First-principles data

ScTiNi4Al2 (#123), point defect Zr_{Ti}, on 1 of 4 sublattice sites
functional: HSE06
near-Fermi-level density of states (DOS, window half-width ≈ 0.4 eV): 0.453 states/eV per atom

KCO2H (Cmcm), (100) surface, 11.7 Å film
functional: SevenNet-l3i5 (machine-learned potential)
surface energy: 0.24 J/m²

Sr2PdSn3 (#69), point defect Eu_{Sr} (next to 2 Pd and 10 Sn), with 12.5% europium
functional: PBEsol
near-Fermi-level density of states (DOS, window half-width ≈ 0.4 eV): 0.687 states/eV per atom
spin polarization near the Fermi level: 34.19 %
net magnetic moment of the simulation cell (spin only): 6.825 Bohr magnetons
maximum site-projected spin moment: 6.831 Bohr magnetons

Fe7PtNi6 (#123), point defect Mn_{Fe} (site 1 of 4), with 14.3% manganese
functional: HSE06
remark: doubtful: it relaxed to a cell whose proportions differ from the given one's by over 8%
near-Fermi-level density of states (DOS, window half-width ≈ 0.4 eV): 0.318 states/eV per atom
spin polarization near the Fermi level: -28.46 %
net magnetic moment of the simulation cell (spin only): 29.3 Bohr magnetons
maximum site-projected spin moment: 4.173 Bohr magnetons